DFT results

| Crystal | Symmetry | Case | Functional | Density of states within about 0.4 eV of the Fermi energy [states/eV per atom] | Strain energy Es [meV per atom] | Average in-plane normal stress (+ tensile, − compressive) [GPa] |
|---|---|---|---|---|---|---|
| Ti6HfNb2In3 | Cmmm | +1.2% biaxial strain in the (001) plane | r²SCAN | 1.111 | 2.276 | 1.616 |